First-principles data

According to r2SCAN ΔSCF on r2SCAN+rVV10 geometries, a surface Cu atom (bonded to 8 Cu, and to S of the adsorbate; 0.1 Å above the adsorbate-free surface's top heavy atom) beside intact adsorbed H2S on pristine copper (100) substrate (at a coverage of 0.99/nm²) has a Cu 2p3/2 core-level binding energy relative to E_F (calibrated against one experimental peak) of 932.70 eV, a XPS chemical shift of Cu 2p3/2 from the substrate component of -0.10 eV, a ΔBE_initial(Cu 2p3/2) vs. substrate peak of -0.23 eV and a Cu 2p3/2 core-level shift from the substrate line (final-state part only) of 0.13 eV.